We ran MACE-MPA-0 (machine-learned potential) on Ca2TaTiO6 in Fm-3m and found that its cell volume per atom is 12.4 Å³ per atom.
When tetragonal O<sub>6</sub>Sr<sub>2</sub>TiV in P4/mmm, tetragonal (+0.8% (100) biaxial strain) is calculated with DFT (PBE), the DOS near E<sub>F</sub> (about ±0.2 eV) is 0.249 states/eV per atom, the near-E<sub>F</sub> spin polarization is 75.83 %, the maximum site-projected spin moment is 0.827 μB, the strain energy is 1.515 meV/atom and the mean in-plane stress σ<sub>∥</sub> (positive = tensile) is 2.761 GPa.
We ran DFT (PBEsol) on Ge2SiC in Pmm2 (at 6 GPa) and found that its distance from carbon to the furthest atom in its first coordination sphere is 2.000 Å and its (V − V<sub>0</sub>)/V<sub>0</sub> is -5.060 %.
When rutile GeO2 in P42/mnm (-1% uniaxial strain along [001]) is calculated with DFT (LDA), the lowest zone-centre optic mode frequency (negative when imaginary) is 140.0 1/cm.
We ran MACE-MPA-0 (machine-learned potential) on tetragonal ordered Mg<sub>0.5</sub>Hg<sub>0.25</sub>Zn<sub>0.25</sub>O in P4/mmm, tetragonal (+0.5% (100) biaxial strain) and found that its cell volume per atom is 11.6 Å³ per atom.
When hexagonal As<sub>7</sub>Co<sub>9</sub>Ni<sub>3</sub>V<sub>2</sub> in P-6, hexagonal is calculated with DFT (PBE), the a-axis length is 9.304 Å and the lattice constant c is 3.568 Å.
We ran DFT (r2SCAN) on orthorhombic ordered Ta<sub>0.5</sub>Nb<sub>0.5</sub>TiO<sub>4</sub> in Pmmm, orthorhombic and found that its a-axis length is 3.017 Å, its unit cell dimension b is 6.616 Å, its lattice constant c is 6.743 Å, its D<sub>calc</sub> is 6.139 g/cc and its avg. NN distance r<sub>NN</sub> is 1.996 Å.
When cubic K<sub>2</sub>S (potassium sulphide) in Fm-3m, cubic is calculated with hybrid DFT (HSE06), the calculated energy band gap is 3.31 eV.